Computed values

Compound; Space group; Functional; Formation energy per atom [eV/atom]
Eu4Au7Sn9; P-4m2; PBE+U; -0.52